DFT results

Compound & System & Theory & Ga-N distance (bond to the leaving group) [Å] & Magnitude of the imaginary frequency [cm-1] \\
\hline
the second transition state in the aqueous cleavage of the Ga-N bond of Ga(OH)F(H2O)-NHGa(OH)2(H2O) (a cluster model of GaN) by H2O2 (keeping its O-O bond) & 3 further explicit waters, etchant at 1 mol/L, a path on which the metal first binds the new group; at this point: Ga-N breaks & B3LYP-D4/C-PCM & 3.050 & 112 \\